First-principles data

| Formula | Space group | Case | Functional | Remark | Result |
|---|---|---|---|---|---|
| MeOH adsorbed on hydroxylated monoclinic HfO2(-111), with 2.3 terminal OH and 2.3 bridging OH per nm² | - | adsorbed without dissociation, 0.76/nm² | r²SCAN+rVV10 | - | shortest O(adsorbate)-Hf(surface) bond length 2.28 angstrom; shortest H···O hydrogen-bond distance in O-H···O, adsorbate as donor 1.61 angstrom; largest O-H bond length change, adsorbed minus free molecule 0.047 angstrom; largest C-O bond length change, adsorbed minus free molecule 0.014 angstrom; largest C-H bond length change, adsorbed minus free molecule -0.007 angstrom |
| Al5Mo | R-3c | exchange of a host Al atom with a neighboring Al vacancy, 2.79 Å hop from the Al 18e site to a symmetry-equivalent site, Δr = (-0.66, -0.34, 0) in fractional coordinates | PBEsol + a wind-force scattering model | the same calculation in r2SCAN missed its lab check; its sign is often wrong in transition metals | electromigration wind-force coefficient K, Z*_wind × ρ, with j parallel to the jump vector (negative = force in the direction of electron flow) -28 uOhm cm |
| α-cristobalite SiO2(101) at a hydroxyl coverage of 4.9 nm⁻² (one OH per silanol Si) | - | reaction O-AlEt2* + H → O-AlEt(CH2CH2)* + H2 (hydrogen abstraction by a radical; following O-H* + AlEt3 → O-AlEt2* + C2H6; the grafted Al is bonded to one O and one OH of the surface), periodic cell with a 1.63 nm² cross section | HSE06-D3(BJ)//r²SCAN+rVV10 | not checked against measurements; no other adsorption site was searched | adsorption energy E_ads of the reactant (negative = exothermic) 0.04 eV |
| Cu adatom on the (210) surface of fcc Cu | - | ideal truncation of the bulk crystal | PBEsol + transition-state theory with r²SCAN vibrations | the same calculation in r2SCAN missed its lab check; this ideal face wouldn't be stable in equilibrium | log10 of the surface-defect hopping diffusivity in cm²/s at 300 °C, transverse to [001] -9.1 |
| a-InGaZnO4 model prepared by cooling at 3 K/ps | - | O atom (bonded to 1 In, 2 Ga and 1 Zn; to 1 In, 1 Ga and 1 Zn without the defect; 3.60 Å from the defect) at an O vacancy holding one H (charge -1; as H on metal; the missing O was bonded to 1 In, 1 Ga and 2 Zn; nearest metals Zn at 1.6 Å, Zn at 1.9 Å, Ga at 2.2 Å, In at 2.6 Å and Ga at 3.0 Å) | r2SCAN | such values missed their lab check; a learned potential made the glass; metals trap two of the electrons, and in HSE06 such forms are almost never as stable as charge +1 | ¹⁷O QCC (C_Q) -2.13 MHz; quadrupolar asymmetry 0.47 |
| amorphous In-Ga-Zn oxide (In:Ga:Zn = 2:2:1) | - | Zn atom (bonded to 4 O at 1.95 to 2.08 Å), defect-free, quenched sample 1 | LAK on r²SCAN geometries | such values missed their lab check; a learned potential made the glass | ⁶⁷Zn C_Q 27.5 MHz |
| entrance complex for the InF2 + SiCl3F abstraction channel of the gas-phase InF3 + SiCl3 reaction | - | S = 1/2 | ωB97X-D3(BJ) | - | In–F distance (bond broken in the reaction) 1.94 angstrom; Mayer bond index of the In-F bond that the reaction cleaves 0.82; distance between the Si and F atoms that become bonded in the reaction 3.36 angstrom; MBO of the Si–F bond that forms in the reaction 0.00 |
| the gas-phase reaction As(OEt)3 + HF → AsF(OEt)2 + EtOH | - | - | CCSD(T)//PBE0-D3(BJ) | not checked against measurements | reaction enthalpy change, ΔH_rxn (298 K) -19.8 kJ mol⁻¹ |
| amorphous Al2O3 with 7.2×10¹⁴ OH/cm² | - | reaction O-[C2H5]* + MoO2Cl2 → O-MoO2Cl* + [C2H5]Cl at a full inhibitor layer of iodoethane (bound by EtI + H* → C2H5* + HI; 4.5 per nm²), lateral cell area 1.11 nm², under 10 Pa of gas | transition-state theory on HSE06-D3(BJ)//r²SCAN+rVV10 | not checked against measurements; from a constrained structure, not a true saddle; one patch of a glass that a learned potential made; the slab has a lower form; with estimated vibrations | log10(r_net / s⁻¹) per site at 250 °C, competing reactions neglected -7.5; log10(r_net / s⁻¹) per site at 400 °C, competing reactions neglected -6.1; log10(r_net / s⁻¹) per site at 550 °C, competing reactions neglected -5.1 |
| isolated Ru adatom on Mo(110) with 25% Pb in the top layer | - | - | r²SCAN+rVV10 | the adatom is metastable, as it's lower once it enters or rearranges the surface; the added element's arrangement is assumed | ΔE_ex (exchange with a surface atom) -1.443 eV |
| Ni(tmeda)Cl adsorbed on Al/Ni-terminated NiAl(110) | - | tmeda: tetramethylethylenediamine | r²SCAN+rVV10//rev-vdW-DF2 | the same calculation in rev-vdW-DF2 missed its lab check; some starts fell apart, so it may be short-lived | ΔE_f (vs. Ni(s), CH4(g), NH3(g), HCl(g), H2(g)) 4.11 eV |
| a-InGaZnO (In:Ga:Zn = 1:1:2) | - | O atom (bonded to 2 In and 2 Zn; 2.55 Å from the defect) at interstitial H (charge -1; as a hydroxyl; nearest metals Zn at 2.3 Å, Zn at 2.5 Å, Zn at 2.6 Å, In at 2.9 Å and Zn at 2.9 Å) | HSE06 on r²SCAN geometries | such values missed their lab check; a learned potential made the glass; it may ionize in a larger cell; metals trap two of the electrons, and in HSE06 such forms are almost never as stable as charge +1; includes a lasting rearrangement of the glass | ¹⁷O QCC (C_Q) -3.16 MHz |
| perovskite compound BaZrO3 | - | (001) film at +3% biaxial strain, space group Ima2, pseudocubic axes a ≤ b, single domain at 0 K and fixed strain | LDA | not checked against measurements; functionals disagree on how polar it is; the cell is polar, so this may be a frozen ferroelectric's response; its symmetry isn't settled | smallest principal component of the static permittivity tensor 36.9; intermediate principal value of the static permittivity tensor 160; max. principal static k-value 361 |
| the aqueous cleavage of the Si-O bond of Si(OSiH3)F2-OSiH3 (a cluster model of SiO2) by HF2⁻ | - | 3 further explicit waters, etchant at 1 mol/L, associative path | r²SCAN-D4/SMD//B3LYP-D4 | this method missed its lab check; in ωB97M-V/SMD it lies below a neighboring minimum, so is no barrier from that side | ΔG_TS1 relative to the sum of the isolated reactants (Si–F bond making, T = 25 °C) 23.2 kJ mol⁻¹ |
| a-InGaZnO (In:Ga:Zn = 2:1:3) | - | metal with a share of the trapped electrons at interstitial H (charge -1; with two electrons trapped on metals) | LAK ΔSCF on r²SCAN geometries | not checked against measurements; a learned potential made the glass; some sites may ionize in a larger cell; most sites include a lasting rearrangement of the glass; most sites are probably less stable than at charge +1 | 1σ spread of the In 3d core-level binding-energy shift over 6 sites where that atom is In 0.33 eV |
| bare Ru(0001) | - | bis(cyclopentadienyl)ruthenium adsorbed on a full inhibitor layer of (dimethylamino)trimethylsilane (bound by SiMe3(NMe2) → SiC5H14N* + ½ H2; 1.9 per nm²), less one molecule per cell,, 1.57 nm² cell, gas at 10 Pa | transition-state theory on rev-vdW-DF2//r²SCAN+rVV10 | not checked against measurements; with estimated vibrations | log10 of the equilibrium fractional coverage by the intact molecule at 250 °C, ignoring reactions -5.0 |